Simulation summary

With PET-MAD-S 1.6 (machine-learned potential), we obtain for rhenium (space group P6₃/mmc, #194) (uniaxially strained by +3% along [0001]) (remark: without LO-TO splitting) a highest zone-center phonon frequency of 143 cm⁻¹.

With EAM (force field), we obtain for TiMoAl6 (space group C2/m) (remark: doubtful: it relaxed to a cell whose proportions differ from the given one's by over 8%; without LO-TO splitting) a highest zone-center phonon frequency of 281 cm⁻¹.